## Al3Ti2Hf3 [P63/mcm, #193]
r2SCAN results
remark: metallic, and in good metals electrons carry most of the heat
ratio of bulk to shear moduli (K/G): 1.59
longitudinal sound velocity: 5.27 km/s
transverse elastic wave velocity vt: 3.08 km/s
average speed of sound: 3.42 km/s
Debye temperature: 384 K
lower limit of lattice thermal conductivity: 0.90 W/m-K

## BaIr2Cu [R3m]
r2SCAN results
remark: metallic, and in good metals electrons carry most of the heat
ratio of bulk to shear moduli (K/G): 2.59
longitudinal sound velocity: 3.71 km/s
transverse elastic wave velocity vt: 1.88 km/s
average speed of sound: 2.10 km/s
Debye temperature: 220 K
lower limit of lattice thermal conductivity: 0.51 W/m-K

## Pd2LaGeSb [P4/nmm, #129]
r2SCAN results
remark: metallic, and in good metals electrons carry most of the heat
ratio of bulk to shear moduli (K/G): 3.01
longitudinal sound velocity: 4.29 km/s
transverse elastic wave velocity vt: 2.06 km/s
average speed of sound: 2.32 km/s
Debye temperature: 250 K
lower limit of lattice thermal conductivity: 0.61 W/m-K

## Hf3Sc5 [Pmm2, #25]
r2SCAN results
remark: metallic, and in good metals electrons carry most of the heat
ratio of bulk to shear moduli (K/G): 1.67
longitudinal sound velocity: 4.44 km/s
transverse elastic wave velocity vt: 2.56 km/s
average speed of sound: 2.85 km/s
Debye temperature: 295 K
lower limit of lattice thermal conductivity: 0.65 W/m-K

## W2VTa5 [I4/mmm, #139]
r2SCAN results
remark: metallic, and in good metals electrons carry most of the heat
ratio of bulk to shear moduli (K/G): 3.27
longitudinal sound velocity: 4.30 km/s
transverse elastic wave velocity vt: 2.00 km/s
average speed of sound: 2.26 km/s
Debye temperature: 261 K
lower limit of lattice thermal conductivity: 0.70 W/m-K

## FeAgF5 [C2/c, #15]
r²SCAN+U results
ratio of bulk to shear moduli (K/G): 1.40
longitudinal sound velocity: 3.67 km/s
transverse elastic wave velocity vt: 2.22 km/s
average speed of sound: 2.45 km/s
Debye temperature: 302 K
lower limit of lattice thermal conductivity: 0.77 W/m-K

## Ni6AlSi [P4/mmm]
r2SCAN results
remark: metallic, and in good metals electrons carry most of the heat
ratio of bulk to shear moduli (K/G): 2.59
longitudinal sound velocity: 6.47 km/s
transverse elastic wave velocity vt: 3.27 km/s
average speed of sound: 3.66 km/s
Debye temperature: 495 K
lower limit of lattice thermal conductivity: 1.5 W/m-K

## Ag5RhY6 [Cmmm, #65]
r2SCAN results
remark: metallic, and in good metals electrons carry most of the heat
ratio of bulk to shear moduli (K/G): 2.74
longitudinal sound velocity: 4.04 km/s
transverse elastic wave velocity vt: 2.00 km/s
average speed of sound: 2.25 km/s
Debye temperature: 235 K
lower limit of lattice thermal conductivity: 0.55 W/m-K